Calculated properties

gallium antimonide in F-43m, cubic, Ga primary knock-on atom (PKA), PKA coordinated by 4 Sb, 144-atom supercell, 0 K, recoil direction [-1 0.15 0.55], 46° from the direction to a bonded neighbor, impact parameter 1.2 Å with the Sb atom 4.9 Å ahead, single trajectory, PKA energy 24.8 eV by RPBE on r²SCAN geometries (remark: not checked against measurements; the atoms were still rearranging at a trajectory's end) → total formation energy of the relaxed residual defects 1.26 eV
Pca2_1 HfO2 (011) slab in vacuum (8 cation layers), 1×2 slab, polar c axis, OH⁻ and H⁺ adsorbed on the positive and negative faces respectively, 1 of each per 74 Å² cell by LDA on r²SCAN+rVV10 geometries (remark: not checked against measurements; includes the effect of the field from its faces' net charge; the bare film is only metastable) → H2O adsorption energy per pair of charges placed on the faces, relative to the clean slab (negative if exothermic) -3.328 eV
B on Si's site with added H near the interface of pseudomorphic Si0.75Ge0.25 on Si(001), 7.5 Å into the Si from interface 1 by HSE06 hybrid DFT (remark: one site in one model; the passivant doesn't stay bonded at the defect) → total spin magnetic moment (q = -1) 1 μ_B, maximum on-site spin moment from Hirshfeld partitioning, on H, charge state -1 0.17 μ_B
dinickel silicide in Pnma, orthorhombic, neutral nickel vacancy by PBEsol on r²SCAN geometries (remark: not checked against measurements) → E_f (bulk Ni reference) 1.26 eV
bare Ge(100) in the p(2×2) buckled-dimer reconstruction, surface Ge atom (bonded to 2 Ge, and to Mo of the adsorbate; 0.1 Å below the adsorbate-free surface's top heavy atom) beside the adsorbed product of the step MoO2Cl* → MoO2* + Cl* (earlier: MoO2Cl2 dissociates at its bond to Cl), coverage 0.78 × 10¹⁴ cm⁻² by PBEsol ΔSCF on r²SCAN+rVV10 geometries (remark: its lab check passed, but had no case like this; a 3p hole stands in for the 3d one; the product may have lower forms) → Ge 3d5/2 binding energy (referenced to the vacuum level of the adsorbate-free surface, calibrated to one measured line) 33.76 eV, ΔBE(Ge 3d5/2) vs. the substrate peak -0.07 eV
amorphous In-Ga-Zn-O (In:Ga:Zn = 10:1:1), O atom (bonded to 3 In and 1 Zn; 3.96 Å from the defect) at an O vacancy with one H 2.1 Å away (charge -1; as H on metal; the missing O was bonded to 3 In and 1 Zn; the metals nearest to the vacant site are In at 1.6 Å, In at 1.8 Å, Zn at 2.4 Å, In at 2.8 Å and In at 3.5 Å) by r2SCAN meta-GGA (remark: not checked against measurements; a learned potential made the glass; it may ionize in a larger cell; metals trap two of the electrons, and in HSE06 such forms are almost never as stable as charge +1; without the cell's charged background, about 0.2 eV higher per unit of positive charge; with the core hole its sign may differ) → O 1s binding energy shift without final-state effects, relative to the O average in the defect-free film 0.30 eV, initial-state contribution to the O 1s binding energy shift, referenced to the same atom with no defect present 0.12 eV
monoclinic zirconium dioxide in P2_1/c, monoclinic, calcium incorporated on the zirconium sublattice complexed with the oxygen vacancy, charge +1, spin 1/2, on the O site with 3 Zr at a mean 2.09 Å, about C1 symmetry, nucleus: Zr with 7 O at 2.05 to 2.25 Å, 2.25 Å from the atom with the most spin by DD-PBE0 on HSE06 geometries (remark: this charge is never the stable one; the isotropic part is numerically unsure by about 3 MHz; the isotropic part lacks core polarization) → ⁹¹Zr Fermi contact term A_iso 9.66 MHz
unmodified nickel (111), ordered monolayer of the sulfonic acid C8H18O3S (R-SO3H → RSO3* + ½ H2, R = octyl), packing density 3.85 molecules/nm², 1 per supercell by rev-vdW-DF2 (remark: this kind of calculation missed its lab check; such tilts were far too large) → chain tilt with respect to the substrate normal 50 deg
amorphous In-Zn oxide (In:Zn = 1:5), O atom (bonded to 4 Zn at 1.99 to 2.06 Å), defect-free, quenched sample 6 by HSE06 on r²SCAN geometries (remark: such values missed their lab check; a learned potential made the glass) → ¹⁷O QCC (C_Q) -3.34 MHz
Cd–Te bond oxidation in Cd(OH)(H2O)2-TeH (CdTe cluster model) by aqueous Br2, microsolvated by 3 additional H2O, c(etchant) = 1 mol/L, oxidation in multiple steps by PBE0-D3(BJ)/SMD//B3LYP-D4 (remark: this method missed its lab check; in ωB97M-V/SMD it lies below a neighboring minimum, so is no barrier from that side; the vibrations don't confirm a saddle; a structure keeps a stray imaginary mode; includes the metal's uptake of water; the metal may hold too few waters) → Gibbs energy of the fourth transition state relative to the separated reactants (Cd-Br forms and Cd-Te breaks, 25 °C) -160.1 kJ/mol
zirconium mononitride in Fm-3m, cubic, vacancy-assisted potassium migration, substitutional on the Zr site, paired with V_Zr by RPBE on r²SCAN geometries (remark: not checked against measurements; activation energies built on it missed their lab check) → Em (3D) 3.92 eV, E_saddle,max (solute hops) − E_min (solute–vacancy pair) 2.22 eV
indium gallium zinc oxide in R3m, rhombohedral, cobalt incorporated on the indium sublattice, ordered configuration, +1 charge state, spin moment 1 μB, carrier scattering excluded, defect density 1e20 cm⁻³ by PBEsol (partly with r²SCAN force constants) + T-matrix and Boltzmann transport (remark: the same calculation in r2SCAN missed its lab check on dopants that give free carriers; the defect's scattering is probably a little low; leaves out scattering by the defect's spin or reorientation; the change in the bonds probably reaches beyond the atoms calculated; the real, disordered material conducts heat much less well; sensitive to a small gap between the defect's levels) → ⟨τph-def⁻¹⟩ at 0.5 THz 0.029 ns⁻¹, ⟨τph-def⁻¹⟩ at 1 THz 0.45 ns⁻¹, ⟨τph-def⁻¹⟩ at 1.5 THz 2.3 ns⁻¹, ⟨τph-def⁻¹⟩ at 2 THz 6.2 ns⁻¹, ⟨τph-def⁻¹⟩ at 3 THz 28 ns⁻¹, ⟨τph-def⁻¹⟩ at 4 THz 84 ns⁻¹
Hf0.5Zr0.5O2 in the polar orthorhombic phase (space group Pca2_1, No. 29) with uncompensated V_O on 1.56% of O sites, (111) layer under equibiaxial strain of -2%, one Hf16Zr16O63 special quasi-random cell, domain-wall-free switching with interchange of spacer and polar sublayers by DFT-LDA (remark: the same calculation in r2SCAN+rVV10 missed its lab check; real films switch at far lower fields) → Ec,int from the path's maximum slope, forward direction 11.8 MV/cm, intrinsic switching field from the maximum slope of the energy path, backward 8.9 MV/cm
the reaction CH3OH* → CH3* + OH* on Ru(0001) precovered with 5.9 O per nm², 1.02 nm² cell by RPBE//rev-vdW-DF2 (remark: not checked against measurements) → reaction energy relative to isolated adsorbed species, without coadsorbate interactions 0.33 eV
regular Hf atom (as a self-trapping site) near the interface of HfO2/SiO2 on Si(110), 0.5 Å into the amorphous SiO2 from interface 3, the second interface of SiO2 with HfO2, at a site bonded to 5 O, Fermi level at the VBM of Si by HISS (remark: one site in one model; not checked against measurements) → formation energy for charge 0 with the neutral as-built site as zero 0.00 eV
bare TiN(100) surface, O atom (in C4H10O3P; bonded to H and P) of reacted BuPO3H2 (split into C4H10O3P (on Ti) and H (on Ti)), coverage 0.56 × 10¹⁴ cm⁻² by RPBE ΔSCF on r²SCAN+rVV10 geometries (remark: its lab check passed, but had no case like this; other products may be lower; the hole is probably overscreened in this small cell) → EB(O 1s) (EF = 0, calibrated to one experimental line) 532.35 eV